Crystal	Symmetry	Case	Theory	Remark	Result
bare Al(111)	-	surface Al atom (bonded to 9 Al, and to Al of the adsorbate; 0.1 Å below the adsorbate-free surface's top heavy atom; one of 2 alike) beside the adsorbed product of the step AlCl3 → AlCl2* + Cl*, coverage 0.91 per nm²	RPBE ΔSCF on r²SCAN+rVV10 geometries	its lab check passed, but had no case like this; the product may have lower forms	Al 2p3/2 core-level binding energy (CLBE, Fermi-level reference, aligned to one measured peak) 72.43 eV; Al 2p3/2 binding energy shift relative to the substrate peak -0.21 eV
β-Si3N4(0001) with a mixed termination of 6.0 NH and 6.0 F per nm²	-	etch step (*N)2SiF2 + HCl(g) → (*N)SiClF2 + *NH (HCl breaking the Si-N back bond; once the site has reacted with 1 HF; the site also has a dative bond to *NH2), 1.50 nm² cell	HSE06-D3(BJ)//r²SCAN+rVV10 with a ωB97M-V cluster correction	not checked against measurements	E_ads of the reactant (negative if bound) -0.33 eV
HfSi2	Cmcm	freestanding [001]-oriented nanowire, 0.82 nm in diameter,, 12 atoms per repeat, as Hf4Si8, 300 K, current along the wire	PBEsol on rescaled r²SCAN geometries	not checked against measurements; functionals differ widely on its moments	conductance in the ballistic limit (Fermi energy shifted by -0.2 eV) 2.53 G₀; conductance in the ballistic limit (Fermi energy shifted by -0.1 eV) 3.14 G₀; conductance in the ballistic limit (Fermi energy shifted by +0.1 eV) 3.45 G₀; conductance in the ballistic limit (Fermi energy shifted by +0.2 eV) 4.19 G₀
wurtzite ZnO	-	Pd_Zn defect, charge +1, spin 3/2, about C3v symmetry, nucleus: O with 4 Zn at 1.96 to 1.97 Å, 5.0 Å from the atom with the most spin, mean of 3 alike	HSE06	-	isotropic part of the ¹⁷O hyperfine tensor -0.68 MHz; ¹⁷O anisotropic HFCC A_aniso (A∥ = A_iso + 2A_aniso) -0.44 MHz; ¹⁷O quadrupolar coupling constant CQ -0.19 MHz; quadrupolar asymmetry parameter ηQ 0.48; net unpaired spin inside the atomic Voronoi polyhedron 0.006 electrons; net p-electron spin within the atom's projector augmented-wave sphere 0.006 electrons
amorphous phase of InGaZnO4 (270 K/ps quench)	-	In atom (with a share of the trapped electrons; neighbours O at 2.16, 2.28, 2.37 and 2.57 Å; nearest metal Zn at 2.99 Å; 2.62 Å from the defect) at interstitial H (charge -1; as a hydroxyl; nearest metals In at 2.4 Å, In at 2.6 Å, Zn at 2.6 Å, Zn at 2.8 Å and Ga at 2.9 Å)	HSE06 on r²SCAN geometries	such values missed their lab check, which had only other elements; a learned potential made the glass; it may ionize in a larger cell; metals trap two of the electrons, and in HSE06 such forms are almost never as stable as charge +1; includes a lasting rearrangement of the glass	¹¹⁵In nuclear quadrupole coupling constant (C_Q) -262 MHz; ηQ 0.69
aqueous cleavage of the Si-O bond of Si(OH)3-OB(OH)3⁻ (a cluster model of borosilicate glass) by HF with HCl	-	3 further explicit waters, etchant at 1 mol/L, its parts already together, associative path	PBE0-D3(BJ)/SMD//B3LYP-D4	this method missed its lab check	ΔG of adduct intermediate IM4 with respect to the separate reactants at 25 °C -16.7 kJ mol⁻¹; ΔG(TS5, Si-O breaking) at 25 °C relative to separated reactants -9.4 kJ mol⁻¹; Gibbs free energy of the product complex relative to the separated reactants at 25 °C -52.0 kJ mol⁻¹
the reaction BH2OC(CH3)(CHC(CH3)(O))* → acac* + BH2* on Ru(10-11)	-	acac: acetylacetonate	harmonic transition-state theory on r²SCAN+rVV10//rev-vdW-DF2	the same calculation in rev-vdW-DF2 missed its lab check on barriers; a lower, chelated state may have been missed	base-10 logarithm of the forward reaction rate constant in s⁻¹ at 200 °C 4.4; base-10 logarithm of the forward reaction rate constant in s⁻¹ at 300 °C 5.8; base-10 logarithm of the forward reaction rate constant in s⁻¹ at 400 °C 6.9
a free-standing (101) film of 12 cation layers cut from polar orthorhombic (Pca21) ZrO2	-	polar axis c, bare, faces named by its polarization as cut	one-shot HSE06 on r²SCAN+rVV10 orbitals and geometries	not checked against measurements; the film left that phase as it relaxed, and what it became depends on the search	surface excess energy per unit area relative to the parent crystal, averaged over both sides 1.555 J/m^2
Ga dangling bond (two As and one O neighbours) near the interface of Al2O3 on Ga-terminated GaAs(001)	-	0.8 Å into the GaAs from interface 1, the upper cation-terminated (001) face of GaAs against Al2O3, total charge 0, reaction: among the atoms of Ga• + HF, a step that breaks As-Ga, Al-O and F-H and forms Al-F	HISS	one path at one site in one model; a more direct path may be much lower; an end point may not be fully relaxed; not checked against measurements	energy barrier from the initial state to the transition state 0.05 eV; reverse barrier 1.15 eV
fluorinated m-HfO2(-111) slab with F coverage of 18.3 nm⁻²	-	one impact of a neutral 25 eV Ne atom, incident along the normal, aimed at a point 0.1 Å from the highest Hf atom, on a line that passes 0.54 Å from F 1.8 Å above the top and 0.10 Å from Hf at the top, slab at 0 K	r²SCAN+rVV10 on r²SCAN geometries	not checked against measurements; one trajectory, not a mean	energy of the relaxed post-impact slab and all outgoing species at rest, relative to the initial slab plus the isolated projectile 2.49 eV
CuAl2	I4/mcm	free-standing 1.12 nm thick (101) film, 18 atomic layers, both faces Al-terminated and cut 0.34 Å above the next Cu layer, with 4.3 H atoms/nm² adsorbed in an ordered layer on the top face	r²SCAN	this method missed its lab check on elements' work functions	mean work function φ (upper and lower surfaces) 4.52 eV
zincblende AlAs	F-43m	H_i-O_As, charge 0, atom: O with 3 Al at 1.87 to 1.96 Å, part of the defect	PBEsol ΔSCF on r²SCAN geometries	such values missed their lab check; one k-point can split like atoms by about 0.3 eV	ΔEB(O 1s) relative to O_As (q = +1) -0.55 eV
hydroxylated anatase TiO2(001), with 4.7 terminal OH per nm²	-	O atom (in C4H9O; bonded to C, and to Ti of the surface; accepting an H bond from O) of the adsorbed product of the step OH* + tBuOH → OtBu* + H2O, coverage 0.78 per nm²	r²SCAN ΔSCF on r²SCAN+rVV10 geometries	not checked against measurements; the real surface's full reconstruction is left out; the product may have lower forms	core-level O 1s binding-energy shift (relative to O bonded to H and C in gaseous tBuOH) -1.73 eV; initial-state part of the O 1s shift (relative to O bonded to H and C in gaseous tBuOH) 1.24 eV; final-state (screening) part of the O 1s shift (relative to O bonded to H and C in gaseous tBuOH) -2.97 eV
GeO2 in non-crystalline form	-	reaction Ge-O + NH3 → Ge-NH2 + H-O of one molecule with one Ge-O bond, at one 1.77 Å bond picked for a low transition state, with the attacked Ge bonded to 4 O, and the leaving O to 2 Ge at an angle of 114° to the bond, in the product	r²SCAN+rVV10	a learned potential made the glass	net Bader charge of the germanium atom under attack 2.41 e; Bader effective charge of the departing O atom -1.23 e; net atomic charge of the molecule's N from Bader analysis -1.37 e; QTAIM charge of the transferred H atom 0.63 e
interfacial N dangling bond backed by three Ga, with F added, in SiO2 on the polar faces of Al0.25Ga0.75N	-	1.1 Å into the Al0.25Ga0.75N from interface 2, the N face, (000-1), of Al0.25Ga0.75N against SiO2	r²SCAN	one site in one model; a lower structure may be missing; the passivant doesn't stay bonded at the defect; the defect moves or rebonds away from this site; the same calculation in HSE06 missed its lab check	defect transition level (-1/-2) above EV of Al0.25Ga0.75N 1.96 eV
Hf0.5Zr0.5O2:(La,Ta) in the polar Pca2₁ phase, on 6.25% and 6.25% of cation sites respectively	-	(001) film at -2% biaxial strain, one quasi-random Hf14Zr14La2Ta2O64 cell, uniform polarization reversal with oxygen crossing the cation planes, through Pbcm	r²SCAN+rVV10	this method missed its lab check; real films switch at far lower fields	intrinsic coercive field from max. dE/dP along the path, forward switching 15.8 MV/cm; ideal coercive field from the steepest point of the switching energy profile, backward 14.5 MV/cm